Computed values

[r2SCAN0] Cs2PtIClBr2 (Pm): calculated band gap = 3.81 eV